crystal & symmetry & theory & result \\
\hline
Y4Sb2PSe & P2/m & r2SCAN+rVV10 & normalized first moment of the occupied P 3p projected density of states about E$_F$ -3.23 eV; Se 4p electron count per atom (filled states) 4.7; normalized first moment of the occupied Se 4p projected density of states about E$_F$ -4.85 eV \\
Yb2W2C3 & C2/m & r²SCAN & normalized first moment of the occupied C 2p projected density of states about E$_F$ -3.80 eV \\
AgInCr$_4$Te$_8$ (silver indium chromium telluride) & F-43m & r2SCAN+rVV10 & normalized first moment of the occupied Cr 3d projected density of states about E$_F$ -2.34 eV; Te 5s electron count per atom (filled states) 1.8; normalized first moment of the occupied Te 5s projected density of states about E$_F$ -11.37 eV; Te 5p electron count per atom (filled states) 4.5; normalized first moment of the occupied Te 5p projected density of states about E$_F$ -2.94 eV \\
Ag$_2$PbPdBr$_8$ (silver lead palladium bromide) & P2/m & r2SCAN+rVV10 & normalized first moment of the occupied Pd 4d projected density of states about E$_F$ -3.59 eV; Br 4p electron count per atom (filled states) 5.3; normalized first moment of the occupied Br 4p projected density of states about E$_F$ -2.41 eV \\
CrSnS2 & C2/m & r²SCAN & normalized first moment of the occupied S 3p projected density of states about E$_F$ -3.14 eV \\
La$_5$BiSb$_4$ (lanthanum bismuth antimonide) & Immm & r2SCAN+rVV10 & normalized first moment of the occupied Bi 6p projected density of states about E$_F$ -1.54 eV; Sb 5s electron count per atom (filled states) 1.5; normalized first moment of the occupied Sb 5s projected density of states about E$_F$ -8.47 eV; Sb 5p electron count per atom (filled states) 3.8; normalized first moment of the occupied Sb 5p projected density of states about E$_F$ -1.66 eV \\
C1 Ge3 Y5 & P6$_3$/mcm & r²SCAN & normalized first moment of the occupied C 2p projected density of states about E$_F$ -1.63 eV \\
As1 C2 Hf4 Te1 & P-6m2 & r²SCAN & normalized first moment of the occupied As 4p projected density of states about E$_F$ -3.00 eV; Te 5s electron count per atom (filled states) 1.6; normalized first moment of the occupied Te 5s projected density of states about E$_F$ -12.62 eV; Te 5p electron count per atom (filled states) 4.3; normalized first moment of the occupied Te 5p projected density of states about E$_F$ -4.29 eV \\
germanium(II) telluride & R-3m & r2SCAN+rVV10 & normalized first moment of the occupied Te 5p projected density of states about E$_F$ -3.61 eV \\
Y3In3HfTe8 & R-3m & r2SCAN+rVV10 & normalized first moment of the occupied Te 5s projected density of states about E$_F$ -11.72 eV; Te 5p electron count per atom (filled states) 4.5; normalized first moment of the occupied Te 5p projected density of states about E$_F$ -3.28 eV \\
As1 La8 P3 Se4 & R-3m & r2SCAN+rVV10 & normalized first moment of the occupied As 4p projected density of states about E$_F$ -2.55 eV; P 3p electron count per atom (filled states) 3.8; normalized first moment of the occupied P 3p projected density of states about E$_F$ -2.62 eV; Se 4p electron count per atom (filled states) 4.5; normalized first moment of the occupied Se 4p projected density of states about E$_F$ -4.13 eV \\
Rb2CdU2Se6 & C2/m & r2SCAN+rVV10 & normalized first moment of the occupied U 5f projected density of states about E$_F$ -1.08 eV; Se 4p electron count per atom (filled states) 4.7; normalized first moment of the occupied Se 4p projected density of states about E$_F$ -2.76 eV \\
InTa$_2$Te$_4$ (indium tantalum telluride) & Imm2 & r2SCAN+rVV10 & normalized first moment of the occupied Te 5s projected density of states about E$_F$ -11.54 eV; Te 5p electron count per atom (filled states) 4.2; normalized first moment of the occupied Te 5p projected density of states about E$_F$ -3.18 eV \\
SmAuAs$_2$ (samarium gold arsenide) & Pnma & r²SCAN & normalized first moment of the occupied As 4p projected density of states about E$_F$ -3.11 eV \\
Ce1 S1 Se1 & Immm & r²SCAN & normalized first moment of the occupied S 3p projected density of states about E$_F$ -2.72 eV \\
EuNi$_5$P$_3$ (europium nickel phosphide) & Cmcm & r²SCAN & normalized first moment of the occupied P 3p projected density of states about E$_F$ -5.16 eV \\